Within HLE17, tetragonal S4VY in I41/a is found to have a harmonic mean of the directional hole effective masses of 1.427 m0.